Simulation summary

Calculations on Gd in place of Hf at the 180° domain wall on (110) in polar orthorhombic (Pca21) Hf0.5Zr0.5O2 (with the tetragonal pattern reversed and the polar layers in register, cations ordered in planes that alternate along c, charge -1, defect at (0.5, 0.5, 0) of the non-polar parent's cell, one defect per 74 Å² of wall, wall moving with oxygen crossing the cation plane) with r2SCAN+rVV10 (remark: not checked against measurements; depends on the cell's width; uncorrected for its images' field, which can attract the wall) yield a domain-wall step barrier through the defect, easier direction of 0.168 eV, an Ea for the wall step through the defect, harder direction of 0.417 eV, a largest overall uphill energy for the domain wall to get past the defect, easier of the two directions of 0.418 eV and an overall energy barrier for the domain wall to pass the defect, harder direction of 0.456 eV. Calculations on the gas-phase reaction PdCp(allyl) → Pd(allyl) + Cp with a collision-limit estimate on ωB97M(2)//PBE0-D3(BJ) (remark: not checked against measurements) yield an upper bound on log10(k∞/s⁻¹) at 200 °C of -17.8, an upper bound on log10(k∞/s⁻¹) at 300 °C of -11.1 and an upper bound on log10(k∞/s⁻¹) at 400 °C of -6.4. With transition-state theory on ωB97M-V//PBE0-D3(BJ), we obtain for the gas-phase reaction Ge(OEt)4 → GeH(OEt)3 + MeCHO (remark: not checked against measurements) a base-10 logarithm of the high-pressure limiting rate constant (in s⁻¹) at 200 °C of -15.4, a base-10 logarithm of the high-pressure limiting rate constant (in s⁻¹) at 300 °C of -10.4 and a base-10 logarithm of the high-pressure limiting rate constant (in s⁻¹) at 400 °C of -6.8. Calculations on the short-circuited Hf/wz-Al0.67Sc0.33N/Hf heterostructure with all layers (0001)-oriented (single-domain film of 8 cation layers, zigzag-chain ordering of the minority cation, hcp Hf coherently strained to the film) with PBEsol on r2SCAN+rVV10 geometries (remark: the same calculation in r2SCAN+rVV10 missed its lab check; an interface reacted; a band edge is near the Fermi level in r2SCAN+rVV10, so carriers may spill into the film; includes any change in the interface's bonding) yield a switching-induced shift of the electron injection barrier (P away from minus toward the electrode) of -0.67 eV. With harmonic transition-state theory on optB88-vdW//rev-vdW-DF2, we obtain for MoO2* dissociation to MoO* + O* at the (321) surface of molybdenum (remark: the same calculation in rev-vdW-DF2 missed its lab check on barriers) a log10 of the rate constant of the forward reaction in s⁻¹ at 200 °C of 3.6, a log10 of the rate constant of the forward reaction in s⁻¹ at 300 °C of 5.3, a log10 of the rate constant of the forward reaction in s⁻¹ at 400 °C of 6.5 and a base-10 logarithm of the per-site reverse rate constant in s⁻¹ at 300 °C and unit coverages of 6.1. Calculations on layered hexagonal ZnO alloyed with Ca (25% of the cation sublattice), flat layers imposed (fully relaxed Zn36Ca12O48 supercell, one special quasi-random structure) with GGA-PBEsol (remark: not checked against measurements) yield a ΔE relative to wurtzite of 79.2 meV per formula unit. Calculations on an O atom (bonded to 2 Ga and 1 Zn at 1.81 to 1.99 Å) in amorphous phase of In-Ga-Zn-O with 1:3:2 cation stoichiometry (pristine structure from quench run 5) with HSE06 on r2SCAN geometries (remark: such values missed their lab check; a learned potential made the glass) yield a ¹⁷O quadrupolar coupling constant C_Q of 5.42 MHz. With PW6B95-D3(BJ)//ωB97X-D3(BJ), we obtain for the gas-phase reaction CH3CH2OH + Si(OCH3)(OSiH3)3 → Si(OH)(OSiH3)3 + CH3CH2OCH3 (second reactant: a molecular model of a methoxy group; surface modeled: silica) (remark: not checked against measurements) a ΔH‡(298 K) relative to separated reactants on the singlet surface of 266.5 kJ mol⁻¹. With r²SCAN, we obtain for an O atom (neighbours Ga at 1.85 Å (which has 5 O), Zn at 1.97 Å (5 O), Zn at 1.98 Å (5 O); 2.31 Å from the defect) with the most spin in its sphere at interstitial H (charge 0; as H on metal; nearest metals Zn at 1.8 Å, Zn at 1.8 Å, Zn at 2.8 Å, Ga at 3.1 Å and Ga at 3.1 Å) in low-density amorphous InGaZnO4 (5.53 g/cm³) (remark: a learned potential made the glass; the structure isn't a minimum in HSE06; this form is never the stable one in HSE06) an A_iso(¹⁷O) of -41.0 MHz, a smallest-magnitude principal value of the ¹⁷O hyperfine tensor of -3.0 MHz, an intermediate-magnitude ¹⁷O A-tensor principal component of -3.0 MHz and a largest-magnitude principal component of the oxygen-17 hyperfine interaction of -116 MHz. With r2SCAN+rVV10, we obtain for single Ta atom on free-standing monolayer 1H-MoSe2 with one Se of the top layer substituted by O (adatom binding site reached from the lower side) (remark: this method missed its lab check; the atom pulls one of the sheet's from its place) an atom height above the monolayer mid-plane of -1.98 angstrom. With B3LYP-D4/C-PCM with 12 explicit outer waters, we obtain for [Cu(SO4)(OH)]2- in aqueous media (linear, singlet, ligand bound by 1 sulfuryl O; ligand, in any protonation state: sulfate) a mean bond length from Cu to the ligand's sulfuryl O of 1.893 Å, a d_avg(Cu–OH) of 1.859 angstrom, a number of hydrogen bonds donated to outer-sphere water molecules of 0.00 and a number of H-bonds accepted by the solute from the outer waters of 8. Calculations on an interstitial nitrogen atom neighboring a substitutional arsenic atom in Si (silicon) (lowest-energy configuration for each charge state) with r²SCAN (remark: the pair may not be bound) yield a lowest eigenvalue of the elastic dipole tensor in charge state +2, with the Fermi level at the VBM (positive for lattice expansion) of -7.3 eV, a second-largest principal value of the elastic dipole tensor Pij at q = +2 with the Fermi level at the valence band edge (positive sign for expansion) of 7.4 eV and a largest eigenvalue of the defect force-dipole tensor at charge +2, with the Fermi level at the valence band edge (positive when the defect expands the lattice) of 15.3 eV. Calculations on AlH(CH3)2Cl* → AlH(CH3)Cl* + CH3* on Al/Sc-terminated Al3Sc(111) with rev-vdW-DF2 yield a breaking Al-C bond distance at the TS of 2.13 angstrom, an imaginary frequency of the transition state (magnitude, rigid slab) of 92 cm^-1, a q_Bader(ads) at the TS of -0.96 e and an E_ZPE(TS) − E_ZPE(IS) of -0.01 eV. Calculations on an interstitial hydrogen atom neighboring a phosphorus-for-silicon substitution in low quartz (silica) (charge -1, spin 1/2, about C1 symmetry, nucleus: O with 1 Si at 1.59 Å and 1 P at 1.73 Å, 1.73 Å from the atom with the most spin) with HSE (remark: this charge is never the stable one) yield a ¹⁷O hyperfine coupling (Axx + Ayy + Azz)/3 of -35.3 MHz, an anisotropic part b of the ¹⁷O hyperfine interaction (A∥ = a_iso + 2b) of -14.8 MHz, a ¹⁷O quadrupolar coupling constant CQ of -5.45 MHz, a ηQ of 0.73, a net unpaired spin inside the atomic Voronoi polyhedron of 0.091 electrons and a net s-electron spin within the atom's projector augmented-wave sphere of 0.004 electrons. Calculations on a barium-for-germanium substitution in zinc-blende Ge0.5Si0.5 with HSE yield a minimum Ba–Si interatomic distance in charge state 0 of 2.85 angstrom, a barium displacement from the lattice site in the 0 charge state of 1.30 angstrom, a minimum Ba–Si interatomic distance in charge state -1 of 3.07 angstrom, a barium displacement from the lattice site in the -1 charge state of 1.28 angstrom, a minimum Ba–Si interatomic distance in charge state -2 of 3.07 angstrom and a barium displacement from the lattice site in the -2 charge state of 1.26 angstrom. With r2SCAN-D4/SMD//B3LYP-D4 with no outer waters, we obtain for the aqueous conversion of [Hf(C3H2O4)2(H2O)3] (distorted pentagonal bipyramidal, singlet, ligand bound by 4 carboxyl O) to [Hf(C3H2O4)(C3H3O4)(OH)(H2O)3] (pentagonal bipyramidal, singlet, ligand bound by 3 carboxyl O, protonated at carboxyl O) (balanced by liquid water; ligand, in any protonation state: malonate) (remark: not checked against measurements) a standard Gibbs energy change (ΔG°, 25 °C) of 6.2 kJ mol⁻¹. With ωB97M-V/SMD//B3LYP-D4 with 12 explicit outer waters, we obtain for [Ti(OH)4(H2O)2]− in water (oct., spin mult. 2) an average net IAO charge on all outer waters combined of -0.46 e. Calculations on a 0°-aligned HfSe2-on-ZrSe2 heterobilayer in the AbC AbC registry (stacking listed bottom to top, anions in uppercase, layers strained to a common in-plane lattice constant) with r2SCAN+rVV10 (remark: not checked against measurements) yield an interlayer distance between facing atomic planes of 3.096 angstrom, a dipole potential step (upper vacuum relative to lower vacuum) of 38.2 mV, an interlayer shear phonon frequency with the layers treated as rigid of 15.8 cm^-1, an interlayer breathing mode of rigid layers of 29.6 cm^-1 and an electron transfer between the layers (positive when the upper layer gains electrons) of -0.98 ×10¹² cm⁻². With rev-vdW-DF2, we obtain for solid Sc(hfac)3 (molecular solid, space group: P-3, formula units per primitive cell: 6, packing: hypothetical, from the Mo analog) (remark: this method missed its lab check on differences between like compounds; probably too high, as the crystal has no thermal expansion or disorder; a very soft mode may overstate the entropy and pressure) an entropy change from crystal to vapour at 298 K and a pressure of 1 bar of 336 J/(mol K). With HSE06 + Boltzmann transport with a constant mean free path, we obtain for LaNi2Si [R-3m] (r²SCAN geometry) (remark: not checked against measurements) a three-axis-averaged transverse orbital Δρ/ρ(0) at Bℓ = 100 T nm (ℓ the mean free path) of 1.3 %, a three-axis-averaged transverse orbital Δρ/ρ(0) at Bℓ = 1000 T nm (ℓ the mean free path) of 24 %, a longitudinal orbital magnetoresistance Δρ/ρ at Bℓ = 100 T nm, averaged over three axes of 0.59 % and a longitudinal orbital magnetoresistance Δρ/ρ at Bℓ = 1000 T nm, averaged over three axes of 13 %. Calculations on dissociative electron ionisation of an isolated PtI4 molecule giving neutral PtI3, I⁺ and 2 outgoing electrons with B2GP-PLYP-D3(BJ)//ωB97X-D3(BJ) (remark: not checked against measurements; includes a large, rough spin-orbit shift) yield a thermochemical onset at 0 K of 11.56 eV. With rev-vdW-DF2, we obtain for cyclo[C(CHC)CCHCHCH] adsorbed on Rh(211) (remark: this method missed its lab check) a formation energy ΔEf with respect to gaseous CH4 and H2 of 6.56 eV. Calculations on gaseous c-C4H6F2 (name: 1,1-difluorocyclobutane) with ωB97X-D3(BJ) yield a ZPVE of 2.611 eV. With scalar-relativistic Hartree-Fock, we obtain for an isolated pair of neutral V and Ag atoms (lowest electronic state found, head-on collision, by centre-of-mass energy) (remark: not checked against measurements) a distance of closest approach r0 at E = 1000 eV of 0.602 angstrom and a distance of closest approach r0 at E = 3000 eV of 0.4174 angstrom.